First-principles data

| Formula | Symmetry | Theory | Bulk modulus K [GPa] |
|---|---|---|---|
| tetragonal Al1 Ca1 Pt2 Ti1 | I4̄m2 | HSE | 115 |
| trigonal Bi1 Mn1 O6 Sb1 | P312 | HSE | 118 |
| CrNi4 | I4/m | BEEF-vdW | 208 |
| monoclinic Ta1 V1 W2 | P2/m | SevenNet-0 (machine-learned potential) | 247 |
| trigonal C3 Cr1 Si1 Ta1 | P3m1 | HSE | 190 |
| tetragonal Al1 Cu2 Se4 Tl1 | I4̄ | SevenNet-l3i5 (machine-learned potential) | 57 |
| rhombohedral Co1 Mg2 Zn3 | R3̄m | HSE | 88 |
| orthorhombic Ga1 Mg1 Ru1 | Pmmm | GGA-PBEsol | 108 |
| Y2CoSn3 | Cm | PET-OMat-S (machine-learned potential) | 71 |
| cubic Al4 Hf1 Sc1 | F4̄3m | PET-OMat-S (machine-learned potential) | 104 |
| rhombohedral Pb2 Si3 | R3̄m | LDA | 60 |
| tetragonal ordered AlP₀.₂As₀.₈ | I4̄ | GGA-PBEsol | 75 |
| CuHf2Bi3 | P-4m2 | GGA-PBEsol | 92 |
| tetragonal Co2 Rh1 Ti3 | P4/mmm | GGA-PBEsol | 181 |
| orthorhombic Cd1 Mg1 Se1 Te1 | I2₁2₁2₁ | GGA-PBEsol | 43 |
| tetragonal Co4 Ge1 Si3 Y4 | I4mm | PET-OMat-S (machine-learned potential) | 88 |